{"formula": "F2 O7 V8", "sg": "R3̄m", "xc": "r2SCAN+U+rVV10", "magnetic moment [μB/atom]": 0.00}
{"formula": "Al1 As2 O6 Tl1", "sg": "R3", "xc": "r2SCAN+rVV10", "density [g/cm³]": 5.49, "energy above competing phases [meV/atom]": 79, "cohesive energy [eV/atom]": 4.67}
{"formula": "Ca4 Fe1 O5", "sg": "R3̄m", "xc": "r2SCAN+U+rVV10", "formation energy [eV/atom]": -2.92}
{"formula": "Rh1 Sb1 V1", "sg": "F4̄3m", "xc": "DFT (r2SCAN)", "centre of the filled Rh d states [eV]": -3.41}
{"formula": "B1 H1 Zr1", "sg": "R3̄m", "xc": "DFT-PBE", "density [g/cm³]": 5.88, "energy above competing phases [meV/atom]": 13, "cohesive energy [eV/atom]": 5.69, "states at Fermi level [per eV per atom]": 0.14}
{"formula": "B1 Be1 Zr1", "sg": "P6̄m2", "xc": "DFT (r2SCAN)", "bulk modulus [GPa]": 177}
{"formula": "Nb3SiTe6", "sg": "Pc", "xc": "r2SCAN+rVV10", "remark": "the magnetic order is undecided", "magnetic moment [μB/atom]": 0.03}
{"formula": "RbCu2TaSe4", "sg": "Ama2", "xc": "DFT (r2SCAN)", "formation energy [eV/atom]": -0.89}
{"formula": "Br3 Rb1 V1", "sg": "P6₃/mmc", "xc": "DFT (r2SCAN)", "formation energy [eV/atom]": -1.61}
{"formula": "Cl8 Mg3 Na2", "sg": "R3̄m", "xc": "hybrid DFT (HSE06)", "calculated band gap [eV]": 6.58}
{"formula": "BiTeI", "sg": "Pnma", "xc": "vdW-DF3-opt2", "calculated band gap [eV]": 0.99, "experiment": "BiTeI (P3m1): band gap 0.38 eV"}
{"formula": "Ag1 Ba1 La1 S3", "sg": "Cmcm", "xc": "DFT (r2SCAN)", "volume [Å³/atom]": 26.4}
{"formula": "Ag2 Cl5 Pd1", "sg": "P1̄", "xc": "DFT (r2SCAN)", "formation energy [eV/atom]": -0.63}
{"formula": "cubic perovskite potassium cobalt fluoride", "case": "element: Co", "xc": "r2SCAN+U+V (U and V by linear response)", "largest moment of an atom by r2SCAN+U+V [μB]": 2.65}
{"formula": "LaPt2Al3", "sg": "P6/mmm", "xc": "DFT (LDA)", "density [g/cm³]": 9.46, "states at Fermi level [per eV per atom]": 0.56}
{"formula": "C1 N4 Si2", "sg": "C2", "xc": "r2SCAN+rVV10", "formation energy [eV/atom]": -0.81}
{"formula": "ordered Cs₀.₅Li₀.₅I", "sg": "P4/nmm", "xc": "hybrid DFT (HSE06)", "calculated least direct gap [eV]": 4.88, "density [g/cm³]": 3.84, "energy above competing phases [meV/atom]": 13}
{"formula": "calcite-type AlBO3", "sg": "R-3c", "xc": "DFT-PBE", "density [g/cm³]": 3.49, "energy above competing phases [meV/atom]": 33, "cohesive energy [eV/atom]": 6.49}
{"formula": "C4 Ca1", "sg": "R3̄m", "xc": "r2SCAN+rVV10", "magnetic moment [μB/atom]": 0.00}
{"formula": "Cs1 Hg1 Pt1 Rb1", "sg": "F4̄3m", "xc": "DFT (r2SCAN)", "calculated least direct gap [eV]": 0.54}
{"formula": "Na2ZrF6", "sg": "P312", "xc": "r2SCAN0", "formation energy [eV/atom]": -3.69}
{"formula": "I3 Na1 V1", "sg": "R3̄", "xc": "DFT (r2SCAN)", "formation energy [eV/atom]": -1.07}
{"formula": "Co1 O4 Te1", "sg": "Pnc2", "xc": "r2SCAN+rVV10", "spin polarisation of a current along its best direction [%]": 0.0, "largest altermagnetic splitting [eV]": 0.00, "mean altermagnetic splitting [eV]": 0.000, "lead of the best altermagnetic order over the best other [meV per magnetic atom]": -0.6}
{"formula": "Ru2 Si2 Y1", "sg": "I4/mmm", "xc": "DFT-PBE", "magnetic moment [μB/atom]": 0.00}
{"formula": "Cs1 O6 P1 S1", "sg": "P2₁/m", "case": "temperature: 300", "xc": "r2SCAN+rVV10", "lattice thermal conductivity in its best direction at 300 K by the Boltzmann equation in r2SCAN [W/(m K)]": 5.60, "lattice thermal conductivity in its worst direction at 300 K by the Boltzmann equation in r2SCAN [W/(m K)]": 0.73, "ratio of the best direction's lattice thermal conductivity to the worst's at 300 K by the Boltzmann equation in r2SCAN": 7.72, "mean lattice thermal conductivity with one isotope of each element at 300 K by the Boltzmann equation in r2SCAN [W/(m K)]": 2.43, "mean width of the phonons, as a share of their frequency, at 300 K by the Boltzmann equation in r2SCAN [%]": 4.6, "share of the lattice thermal conductivity that is tunnelling between modes at 300 K by the Boltzmann equation in r2SCAN [%]": 13}
{"formula": "Gd1 La1 Pd6", "sg": "Fm3̄m", "xc": "DFT (r2SCAN)", "formation energy [eV/atom]": -0.84}
{"formula": "Al1 H6 Li1 V1", "sg": "P3̄1c", "xc": "DFT (r2SCAN)", "formation energy [eV/atom]": -0.16}
{"formula": "Ca4As2O", "sg": "I4/mmm", "xc": "r2SCAN+rVV10", "volume [Å³/atom]": 24.2}
{"formula": "Pd4BiSb12", "sg": "P1", "xc": "DFT (r2SCAN)", "bulk modulus [GPa]": 66}
{"formula": "Al1 Be2 Sc1 Te5", "sg": "P3m1", "xc": "hybrid DFT (HSE06)", "calculated least direct gap [eV]": 1.34}
{"formula": "Co9 Mo1 Ti2", "sg": "R3m", "xc": "DFT (r2SCAN)", "density [g/cm³]": 8.68, "energy above competing phases [meV/atom]": 91, "cohesive energy [eV/atom]": 4.84, "states at Fermi level [per eV per atom]": 0.73}
{"formula": "Al1 C2 O6 Rb1", "sg": "R3̄m", "xc": "r2SCAN+rVV10", "calculated least direct gap [eV]": 3.96}